Calculated properties

DFT-r2SCAN run on Y12Co6Ge (Im-3) finished: theoretical band gap = 0.00 eV
DFT-HSE06 run on gallium antimonate (GaSbO4) (Cmmm) finished: theoretical band gap = 3.05 eV
DFT-HSE06 run on RbNaZrS3 (C2/c) finished: theoretical band gap = 2.89 eV
DFT-HSE06 run on Ge3P4 (P-43m) finished: theoretical band gap = 0.77 eV